[r2SCAN+rVV10] Bi4 supported on 4H-SiC(0001) with one H bonded to every surface Si atom, energetically preferred 3D or upright adsorption geometry: d_min(Bi-Bi) in the cluster = 2.97 angstrom, shortest distance to a surface H atom = 3.38 angstrom, net Bader charge of the cluster = 0.06 e, Hirshfeld-partitioned net spin moment on the supported cluster = 0.0 μB, cluster/support interaction energy with the isolated cluster kept at its adsorbed geometry (positive for attraction) = 0.46 eV
[HISS] interstitial H near the interface of HfO2 on In-terminated InAs(001), 1.3 Å into the InAs from interface 1, the upper cation-terminated (001) face of InAs against HfO2, bonded to 1 O at charge +1, bonded to 1 O at charge -1, Fermi level at the VBM of InAs, against H2 molecules (remark: one site in one model; its depth differs with its charge; not checked against measurements): formation energy (q = +1) = -1.45 eV
[LAK on r2SCAN geometries] a-Ga-Zn-O (cation ratio Ga:Zn = 2:1), Zn atom (neighbours O at 1.93, 1.93, 2.05 and 2.25 Å; nearest metal Ga at 3.03 Å; 3.75 Å from the defect) at interstitial H (charge +1; as a hydroxyl; nearest metals Ga at 2.5 Å, Ga at 2.6 Å, Ga at 2.7 Å, Zn at 2.9 Å and Ga at 2.9 Å) (remark: such values missed their lab check; a learned potential made the glass; includes a lasting rearrangement of the glass; the sign means little, as η is near 1): zinc-67 quadrupolar coupling C_Q = 29.6 MHz, quadrupole asymmetry parameter η = 1
[DFT-r2SCAN] •N≡Ga3 dangling bond with an added H, near the interface of HfO₂ on GaN(0001), 1.3 Å deep in GaN, interface 2, N-face (0001̄) GaN/HfO₂ (remark: one site in one model; a lower structure may be missing; not checked against measurements): hydrogen binding energy (positive when bound, relative to the free atom) for a charge-conserving reaction at q = 0 = 4.56 eV, energy released on binding a free H atom with the Fermi level in the middle of the GaN band gap = 4.36 eV, H removal energy referenced to the free atom at EF = Ev + Eg of GaN (positive if bound) = 3.18 eV
[DFT-PBEsol] Cl grain-boundary diffusion in fcc Rh along the Σ5 (310)[001] symmetric tilt boundary (remark: the same calculation in r2SCAN missed its lab check): substitutional chlorine energy relative to the most stable chlorine state there = 0.00 eV, relative energy of the substitutional Cl–vacancy pair on Rh sites, referenced to the most stable Cl state there = 0.61 eV, E(Cl interstitial or interstitialcy) − E(most stable Cl state there) = 0.23 eV
[RPBE on r2SCAN geometries] Zr at an Ru site in a-Ru₈₀P₂₀, mean value over the sites sampled (remark: not checked against measurements; a learned potential made the glass): ΔE_sub, reference: bulk Zr, bulk Ru = -1.50 eV
[r2SCAN on PBEsol geometries] Al [Fm3̄m], randomly distributed Ir_Al substitutional defects, defect-to-lattice-site ratio 12.0:100: approximate relative contribution of aluminum to the PDOS at EF = 53 %, approximate relative contribution of iridium to the PDOS at EF = 47 %
[HSE06 + transition-state theory with a kT/h prefactor] threefold-coordinated As with a dangling bond (bonded to three Ga) near the HfO₂/GaAs(110) interface, 1.3 Å into the GaAs from interface 1, the upper (110) face of GaAs against HfO2, total charge +1, reaction: As-H + H on an anion → bare As + H2 (remark: one path at one site in one model; an end point may not be fully relaxed; more than one step, with one saddle converged; HSE06 and r2SCAN have different tops; not checked against measurements): common logarithm of the forward rate coefficient in s⁻¹, with zero-point correction, at 125 °C = -8.2, common logarithm of the forward rate coefficient in s⁻¹, with zero-point correction, at 400 °C = 0.7
[DFT-HSE06] trigonal YOF, substitutional Co impurity at the Y site: nearest-neighbor Co-O distance (charge state -2) = 1.96 angstrom, Co dopant offset from the lattice site at q = -2 = 0.96 angstrom, nearest-neighbor Co-O distance (charge state -3) = 2.01 angstrom, Co dopant offset from the lattice site at q = -3 = 1.22 angstrom
[r2SCAN+rVV10] antipolar orthorhombic (Pbca) HfO2 with Y on 12.5% of the cation sites and W on 6.25% of the cation sites, stress-free, one quasi-random Hf26Y4W2O64 cell: mean Bader net atomic charge on yttrium = 2.25 e, mean Bader net atomic charge on hafnium = 2.73 e, mean Bader net atomic charge on tungsten = 3.13 e, mean Bader net atomic charge on oxygen = -1.35 e
[LDA on PBEsol geometries] Ir [Fm3̄m], randomly distributed Mg_Ir substitutional defects, defect-to-lattice-site ratio 2.9:100: electronic density of states at the Fermi energy, N(EF) = 0.88 states/(eV atom)
[rev-vdW-DF2] cyclo[CH(SiI₂)CHCHCHCH] adsorbate on the Sc/Si-terminated (010) surface of ScSi (axis setting c < a < b) (remark: some starts fell apart, so it may be short-lived): q_ads (Bader) = -1.42 e, adsorbate-induced work function change, one adsorbate per 1.16 nm² = 0.79 eV, largest harmonic frequency of the adsorbed species = 3134 cm^-1
[DFT-r2SCAN] a-Ga-Zn-O (cation ratio Ga:Zn = 5:1), Ga atom (with a share of the trapped electrons; neighbours O at 1.91, 1.92, 2.10 and 2.17 Å; nearest metal Ga at 2.40 Å; 4.66 Å from the defect) at interstitial H (charge -1; as a hydroxyl; nearest metals Ga at 2.3 Å, Ga at 2.4 Å, Ga at 2.4 Å, Zn at 2.7 Å and Ga at 3.1 Å) (remark: a learned potential made the glass; metals trap two of the electrons; includes a lasting rearrangement of the glass): s-electron gain inside the atomic sphere vs. the same atom with no defect = 0.08
[LAK on r2SCAN geometries] amorphous In-Ga-Zn-O (In:Ga:Zn = 3:2:1), O atom (bonded to 3 In and 1 Zn; 3.15 Å from the defect) at an O vacancy (charge +2; the missing O was bonded to 2 In, 1 Ga and 1 Zn; nearest metals In at 2.3 Å, In at 2.3 Å, Ga at 2.3 Å, Zn at 2.4 Å and Ga at 3.6 Å) (remark: such values missed their lab check; a learned potential made the glass; includes a lasting rearrangement of the glass): ¹⁷O C_Q = -4.13 MHz
[harmonic transition-state theory on rev-vdW-DF2] reaction Ru(cymene)(chd)* → Ru(cyclo[C(CH(CH3)2)CHCHC(CH2)CHCH])(chd)* + H* on Ru(0001) precovered with 7.5 O per nm², 1.59 nm² cell, chd: 1,3-cyclohexadiene, cymene: p-cymene (remark: this method missed its lab check on clean surfaces' barriers; any barrier to entering the layer is left out; may be too fast, as any rise to the separated fragments isn't counted): log10 γ (reaction probability per gas-phase collision with the surface, no blocking by the layer, 300 °C) = -0.1
[TASK on r2SCAN geometries] heavily calcium-doped InP (F-43m, 1.2×10²¹ dopant atoms/cm³ on 6.25% of the indium sites), ordered doping with neutral centers, lattice parameters constrained to undoped r2SCAN+rVV10 values, excluding spin-orbit coupling (remark: the same calculation in HSE06 missed its lab check): computed ΔEg (undoped host, same hole density, jellium background) = 0.029 eV, absorption-edge blueshift for the pristine host with as many holes and a uniform compensating background = 0.529 eV, optical effective mass of the undoped host with the same number of holes in a jellium background = 0.526 m0, bare plasma frequency ωp of the pristine host at equal hole density in a uniform neutralising background = 1.79 eV
[DFT-r2SCAN] bulk AlAs (F-43m) in which 1.56% of the aluminum sites are occupied by magnesium (impurity density 3.4×10²⁰ cm⁻³), neutral dopant in a -43m configuration, repeated periodically, cell clamped at the dopant-free r2SCAN lattice (remark: not checked against measurements): average bond length around Mg = 2.555 angstrom, deviation of the magnesium position from the ideal site = 0.00 angstrom, average nearest-neighbor distance of the replaced atom in the undoped crystal = 2.459 angstrom
[r2SCAN on HSE06 geometries] cubic Y2O3 [Ia-3], Cl on O's site, charge -1, spin 1, about C1 symmetry, nucleus: Y with 5 O at 2.18 to 2.45 Å and 1 Cl at 2.66 Å, with the most spin: net unpaired spin inside the atomic Voronoi polyhedron = 0.267 electrons
[HSE06-D3(BJ)//r2SCAN+rVV10 with a CCSD(T) cluster correction] hydroxylated α-cristobalite SiO₂(101) (single silanols, 4.9 OH/nm²), reaction O-GeCl3* + NH3 → O-GeCl2(NH2)* + HCl (co-reactant's ligand exchange; following O-H* + GeCl4 → O-GeCl3* + HCl; the grafted Ge is bonded to one O of the surface), periodic cell with a 1.63 nm² cross section (remark: r2SCAN+rVV10 missed its lab check on barriers): barrier height ΔE‡ referenced to the adsorbed reactant state = 0.86 eV, ETS relative to the separated reactants = 0.14 eV, Ea,rev (from adsorbed products) = 0.38 eV, effective barrier with desorption included (largest climb from any state to a later one along the reaction path) = 0.88 eV
[rev-vdW-DF2] Si₃H₈ adsorbed on Si-terminated CoSi₂(111) precovered with 9.0 Cl per nm², simulation cell of 1.12 nm² in the surface plane (remark: the surface itself rearranges; may include a further rebuilding of the surface): q_ads (Bader) = 0.02 e, ΔΦ_ads = 0.02 eV, largest harmonic frequency of the adsorbed species = 2164 cm^-1
[rev-vdW-DF2] reaction Hf(N(CH3)2)3(NH3)(Cp)* → Hf(N(CH3)2)3(NH2)(Cp)* + H* on Hf/N-terminated HfN(100) (remark: this method missed its lab check; a much lower path may exist): intrinsic activation energy of the surface step, from the adsorbed reactant = 1.58 eV
[HISS] V_O near the orthorhombic Hf₀.₅Zr₀.₅O₂(100)/amorphous Al₂O₃ interface, 4.2 Å into the amorphous Al2O3 from interface 1, at a site bonded to 3 Al, Fermi level at the VBM of orthorhombic Hf0.5Zr0.5O2, against O2 molecules (remark: one site in one model; not converged with the cell's size; a lower structure may be missing; not checked against measurements): formation energy (q = +2) = -1.72 eV
[DFT-r2SCAN] amorphous Ga-Zn oxide (Ga:Zn = 1:1), Ga atom (bonded to 4 O; 3.63 Å from the defect) at an O vacancy (charge +2; the missing O was bonded to 1 Ga and 2 Zn; nearest metals Ga at 2.3 Å, Zn at 2.4 Å, Zn at 2.9 Å, Ga at 2.9 Å and Ga at 3.1 Å) (remark: not checked against measurements; a learned potential made the glass; without the cell's charged background, about 0.2 eV higher per unit of positive charge; with the core hole its sign may differ): initial-state Ga 1s core-level shift (CLS) from the mean Ga binding energy in the defect-free film = 0.28 eV, initial-state ΔBE(Ga 1s) vs. the same atom without the defect = 0.06 eV
[HSE06 ΔSCF on r2SCAN geometries] a-In-Zn-O (cation ratio In:Zn = 2:1), In atom (neighbours O at 2.05, 2.05, 2.13, 2.13 and 2.48 Å; nearest metal Zn at 3.21 Å; 3.12 Å from the defect) at interstitial H (charge +1; as a hydroxyl; nearest metals Zn at 2.3 Å, Zn at 2.4 Å, In at 2.7 Å, Zn at 2.9 Å and In at 2.9 Å) (remark: not checked against measurements; a learned potential made the glass; without the cell's charged background, about 0.2 eV higher per unit of positive charge): In 3d binding energy relative to the average for indium in the defect-free film = 0.09 eV